RuIr3 in P4/mmm, #123, substitutional Au impurity at the Ir site (Au_Ir) (next to 8 Ir and 4 Ru), site fraction 1/24 / PET-OMat-S (machine-learned potential) / substitution energy E_sub 1.3 eV
Ba5As2 in C2/c, #15, substitutional Sr impurity at the Ba site (Sr_Ba) (4-fold site), doped with 10% strontium / r²SCAN / a 17.82 Å / b lattice parameter 7.622 Å / length of lattice vector c 8.730 Å / mean dopant–neighbour distance over the 4 closest atoms 3.294 Å / relative change in mean atomic volume -1.915 %
YScAu2Ga2 in P-3m1, #164 / optB86b-vdW (remark: doubtful: it includes the strain energy of another functional's geometry) / E_f -0.8 eV per atom
Zr2PtSi2 in P4/mbm, #127, (100)-oriented surface, 6.3 Å thick film / GGA-PBEsol / ionization energy 3.8 eV
TaMnPt6 in P4/mmm, #123 / r²SCAN / net spin moment 0.6 Bohr magnetons per atom
Ga2SSeTe in Cm, #8 / GGA-PBEsol / electron band mass 0.15 m0
Nb8CN4 in P4/mmm, #123, substitutional O impurity at the C site (O_C), site fraction 1/4 / r²SCAN+SOC / N(E) within ~0.4 eV of E_F 0.571 states/eV per atom
WRh2 in Pnma, #62 / GGA-PBEsol / volume per atom 14 A^3/atom
MgAs2O6 in P-31m, #162, neutral As self-interstitial (As_i), 27-atom host supercell, chemical potentials taken from the elemental phases / MACE-MPA-0 (machine-learned potential) / defect formation enthalpy ΔH_f 5.8 eV
stannite-type CZGSe, substitutional Si impurity at the Se site (Si_Se), site fraction 1/16 / GGA-PBEsol / substitution energy E_sub 2.0 eV
In3Al2P2As3 in Imm2, #44 / PET-OMat-S+D3(BJ) (machine-learned potential) / Voigt–Reuss–Hill shear modulus 32.52 GPa / VRH Young's modulus 83.69 GPa / Hill-averaged Poisson ratio 0.287 / Vickers hardness predicted by an empirical model 4.911 GPa / longitudinal wave velocity of the polycrystalline aggregate 4.880 km s⁻¹ / polycrystalline transverse sound velocity 2.668 km s⁻¹
Fe7Co2 in P-3m1, (0001) surface, 7.3 Å film / r²SCAN / N(E) within ~0.2 eV of E_F 0.652 states/eV per atom / spin polarization around the Fermi energy -52.42 % / largest local spin magnetic moment μ_spin 3.061 Bohr magnetons
SnGe11 in P31m, #157, substitutional Si impurity at the Ge site (Si_Ge) (site 3 of 5), site fraction 1/66 / DFT-LDA (remark: doubtful: it includes the strain energy of another functional's geometry) / substitution energy E_sub 0.1 eV
Mg2SiO4 (magnesium orthosilicate) in P-3m1, #164, substitutional Ag impurity at the Si site (Ag_Si), site fraction 1/4 / vdW-DF2 / theoretical width of the largest electronic gap close to E_F 2.864 eV / theoretical E_LUMO − E_HOMO 0.393 eV; vs experimental value: undoped Mg2SiO4 (forsterite, Pnma): optical gap 7.5 eV (single crystal, onset of absorption, possibly excitonic, band gap may be higher, optical transmission)
Ga5PAs3Sb in Imm2 / SevenNet-0 (machine-learned potential) / Debye temperature (elastic) 250.9 K
L12 NbRh3, substitutional Al impurity at the Rh site (Al_Rh), doped with 8.33% aluminum / HSE / N(E) within ~0.4 eV of E_F 0.335 states/eV per atom
PdAgSb4 in P4/mmm / r²SCAN / N(E) within ~0.4 eV of E_F 0.434 states/eV per atom
Ta7Mo in R-3m, #166, neutral vacancy on the Ta sublattice (V_Ta) (next to 3 Mo and 11 Ta), cell size N_atoms = 32 / GGA-PBEsol / N(E) within ~0.4 eV of E_F 1.162 states/eV per atom
L12 MnNi3 in Pm-3m / r²SCAN+rVV10 / N(E) within ~0.4 eV of E_F 0.645 states/eV per atom / spin polarization around the Fermi energy -22.42 % / largest local spin magnetic moment μ_spin 3.598 Bohr magnetons; vs experimental value: ordered moment 3.2 μB (for Mn, ordered alloy)
MnFe2Ni in I4/mmm, #139, neutral Fe-on-Ni antisite defect (Fe_Ni), 36-atom host supercell, chemical potentials taken from the elemental phases / r²SCAN (remark: doubtful: it relaxed to a cell whose proportions differ from the given one's by over 8%) / defect formation enthalpy ΔH_f 0.6 eV
HfRuNiSi2 in I-4m2, #119, (100)-oriented surface, 3.8 Å thick film / TM / work function 4.4 eV
RbKSb2S4 in C2, #5 / r²SCAN+D3(BJ) / volume per atom 30 A^3/atom
HfGa2-type TiAl2 / MS1 / N(E) within ~0.4 eV of E_F 0.420 states/eV per atom
CuMn5S8 in I-4m2, #119, substitutional Al impurity at the Mn site (Al_Mn) (4-fold site), site fraction 1/10 / GGA-PBEsol / substitution energy E_sub -0.8 eV
Co3Sn7 in Im-3m, Ga substituting for Sn (7-fold site), 1 in 28 / HSE (remark: doubtful) / substitution energy E_sub -0.5 eV
Cd4ZnO5 in R3m, (11-20) surface, 7.0 Å film / r²SCAN / ionization energy 5.8 eV
SnSi5C3Ge3 in Pmm2, #25, substitutional P impurity at the C site (P_C) (site 1 of 3), site fraction 1/12 / vdW-DF-C09 (remark: doubtful: it includes the strain energy of another functional's geometry) / substitution energy E_sub -0.9 eV
Mo2RhNi in Pmmm, #47, (110)-oriented surface, 8.8 Å thick film / r²SCAN+rVV10 / surface energy 2.9 J m⁻²
CaCu2O4 in Pmna, #53, substitutional P impurity at the O site (P_O) (site 1 of 2), site fraction 1/16 / GGA-PBEsol / total magnetization of the cell 1 Bohr magnetons / largest local spin magnetic moment μ_spin 0.379 Bohr magnetons
La6AuAg in C2/m, #12, substitutional Pt impurity at the Ag site (Pt_Ag), site fraction 1/4 / HSE / substitution energy E_sub -1.9 eV
HfTiNi2Cu2In2 in P-4m2, #115, neutral Ti-on-Ni antisite defect (Ti_Ni), cell size N_atoms = 32 / r²SCAN+rVV10 / N(E) within ~0.4 eV of E_F 0.455 states/eV per atom / spin polarization around the Fermi energy -2.55 % / total magnetization of the cell 3.449 Bohr magnetons / largest local spin magnetic moment μ_spin 1.461 Bohr magnetons
HfTi2N in Cmmm, #65 / HSE (remark: doubtful: it includes the strain energy of another functional's geometry) / E_f -1.1 eV per atom